Task: estimate the PBEsol+DMFT result for hexagonal ZrMn6GaGe5 (space group No. 187).
Answer: maximum dynamically screened moment of a d shell in the paramagnetic state 1.685 Bohr magnetons and instantaneous d-shell moment (maximum over sites) 2.484 Bohr magnetons

Task: estimate the PBEsol+DMFT result for triclinic Cr2MoNb2N5 (space group No. 1).
Answer: maximum dynamically screened moment of a d shell in the paramagnetic state 2.395 Bohr magnetons and instantaneous d-shell moment (maximum over sites) 2.735 Bohr magnetons

Q: What does PBEsol+DMFT give for hexagonal YFe3Ni2 (space group No. 191)?
A: The maximum dynamically screened moment of a d shell in the paramagnetic state is 1.655 Bohr magnetons, the instantaneous d-shell moment (maximum over sites) is 2.289 Bohr magnetons and the quasiparticle mass renormalisation is 3.257.

Q: What does PBEsol+DMFT give for TiMo4Co (space group C2/m)?
A: The maximum dynamically screened moment of a d shell in the paramagnetic state is 0.835 Bohr magnetons, the instantaneous d-shell moment (maximum over sites) is 1.764 Bohr magnetons and the quasiparticle mass renormalisation is 1.669.

Q: What does PBEsol+DMFT give for tetragonal Fe6CoPt2Mn (space group No. 99)?
A: The maximum dynamically screened moment of a d shell in the paramagnetic state is 2.626 Bohr magnetons and the instantaneous d-shell moment (maximum over sites) is 2.841 Bohr magnetons.

Task: estimate the PBEsol+DMFT result for monoclinic Mn2Ru2PtNi3 (space group No. 12) (at the lattice parameters of Mn2Fe2PtNi3).
Answer: maximum dynamically screened moment of a d shell in the paramagnetic state 3.183 Bohr magnetons and instantaneous d-shell moment (maximum over sites) 3.430 Bohr magnetons

Q: What does PBEsol+DMFT give for orthorhombic Cr2OSBr2 (space group No. 59) (at 1 GPa)?
A: The maximum dynamically screened moment of a d shell in the paramagnetic state is 3.081 Bohr magnetons and the instantaneous d-shell moment (maximum over sites) is 3.260 Bohr magnetons.

Q: What does PBEsol+DMFT give for Co3PtCu3 (space group Imm2)?
A: The maximum dynamically screened moment of a d shell in the paramagnetic state is 1.330 Bohr magnetons, the instantaneous d-shell moment (maximum over sites) is 1.735 Bohr magnetons and the quasiparticle mass renormalisation is 3.189.

Q: What does PBEsol+DMFT give for tetragonal YFeCd5 (space group No. 123) (at the lattice parameters of YFeIn5)?
A: The maximum dynamically screened moment of a d shell in the paramagnetic state is 2.153 Bohr magnetons and the instantaneous d-shell moment (maximum over sites) is 2.371 Bohr magnetons.

Task: estimate the PBEsol+DMFT result for cubic MnCo7 (space group No. 225) (-0.5% (110) biaxial strain).
Answer: maximum dynamically screened moment of a d shell in the paramagnetic state 2.177 Bohr magnetons and instantaneous d-shell moment (maximum over sites) 2.811 Bohr magnetons

Q: What does PBEsol+DMFT give for monoclinic Co3Pt3Cu (space group No. 8) (applied [001]–[010] shear of +4.5%)?
A: The maximum dynamically screened moment of a d shell in the paramagnetic state is 1.331 Bohr magnetons, the instantaneous d-shell moment (maximum over sites) is 1.791 Bohr magnetons and the quasiparticle mass renormalisation is 2.895.

Q: What does PBEsol+DMFT give for CrB-type MnB (-1.6% (010) biaxial strain)?
A: The maximum dynamically screened moment of a d shell in the paramagnetic state is 0.987 Bohr magnetons, the instantaneous d-shell moment (maximum over sites) is 2.106 Bohr magnetons and the quasiparticle mass renormalisation is 2.402.

Q: What does PBEsol+DMFT give for orthorhombic La2MnCuSi4 (space group No. 38)?
A: The maximum dynamically screened moment of a d shell in the paramagnetic state is 2.098 Bohr magnetons and the instantaneous d-shell moment (maximum over sites) is 2.633 Bohr magnetons.

Q: What does PBEsol+DMFT give for monoclinic MnFeSi (space group No. 8)?
A: The maximum dynamically screened moment of a d shell in the paramagnetic state is 2.314 Bohr magnetons and the instantaneous d-shell moment (maximum over sites) is 2.747 Bohr magnetons.

Task: estimate the PBEsol+DMFT result for hexagonal Nb3Pt2 (space group No. 194).
Answer: maximum dynamically screened moment of a d shell in the paramagnetic state 0.177 Bohr magnetons, instantaneous d-shell moment (maximum over sites) 1.741 Bohr magnetons and quasiparticle mass renormalisation 1.139

Task: estimate the PBEsol+DMFT result for Mg2LaRh (space group Cmcm).
Answer: maximum dynamically screened moment of a d shell in the paramagnetic state 0.059 Bohr magnetons, instantaneous d-shell moment (maximum over sites) 1.041 Bohr magnetons and quasiparticle mass renormalisation 1.026

Task: estimate the PBEsol+DMFT result for monoclinic Sc2TaNbN4O2 (space group No. 6).
Answer: maximum dynamically screened moment of a d shell in the paramagnetic state 0.037 Bohr magnetons and instantaneous d-shell moment (maximum over sites) 1.479 Bohr magnetons

Task: estimate the PBEsol+DMFT result for tetragonal NbPd (space group No. 129).
Answer: maximum dynamically screened moment of a d shell in the paramagnetic state 0.156 Bohr magnetons, instantaneous d-shell moment (maximum over sites) 1.760 Bohr magnetons and quasiparticle mass renormalisation 1.134

Q: What does PBEsol+DMFT give for cubic BaNbO3 (at 12 GPa)?
A: The maximum dynamically screened moment of a d shell in the paramagnetic state is 0.140 Bohr magnetons, the instantaneous d-shell moment (maximum over sites) is 1.479 Bohr magnetons and the quasiparticle mass renormalisation is 1.200.

Task: estimate the PBEsol+DMFT result for tetragonal Fe2InSe2 (space group No. 139).
Answer: maximum dynamically screened moment of a d shell in the paramagnetic state 2.341 Bohr magnetons and instantaneous d-shell moment (maximum over sites) 2.641 Bohr magnetons

Q: What does PBEsol+DMFT give for Ca2CoNi3 (space group C2/m) (+3.6% uniaxial strain along [010])?
A: The maximum dynamically screened moment of a d shell in the paramagnetic state is 0.707 Bohr magnetons, the instantaneous d-shell moment (maximum over sites) is 1.473 Bohr magnetons and the quasiparticle mass renormalisation is 1.965.

Q: What does PBEsol+DMFT give for tetragonal Pb2Cr3As2O2 (space group No. 119) (-1% (001) biaxial strain)?
A: The maximum dynamically screened moment of a d shell in the paramagnetic state is 3.683 Bohr magnetons and the instantaneous d-shell moment (maximum over sites) is 3.784 Bohr magnetons.

Task: estimate the PBEsol+DMFT result for orthorhombic Sc4NbP5 (space group No. 71).
Answer: maximum dynamically screened moment of a d shell in the paramagnetic state 0.175 Bohr magnetons, instantaneous d-shell moment (maximum over sites) 1.745 Bohr magnetons and quasiparticle mass renormalisation 1.086

Q: What does PBEsol+DMFT give for orthorhombic Cr2Ru3Rh3Cd4 (space group No. 47)?
A: The maximum dynamically screened moment of a d shell in the paramagnetic state is 0.564 Bohr magnetons, the instantaneous d-shell moment (maximum over sites) is 2.113 Bohr magnetons and the quasiparticle mass renormalisation is 1.425.